Computed values

Q: What does r2SCAN give for an H atom (neighbours Ga at 1.65 Å (which has 3 O), Zn at 1.75 Å (3 O); nearest O at 2.78 and 2.82 Å) at an O vacancy holding one H (charge +1; as H on metal; the missing O was bonded to 2 Ga and 1 Zn; nearest metals Ga at 1.8 Å, Zn at 1.8 Å, Ga at 2.9 Å, Zn at 3.8 Å and Ga at 3.9 Å) in amorphous form of InGaZnO₄ (remark: such values missed their lab check, which had only other elements; a learned potential made the glass)?
A: The quadrupole coupling C_Q of ²H is 0.070 MHz and the field-gradient asymmetry η is 0.28.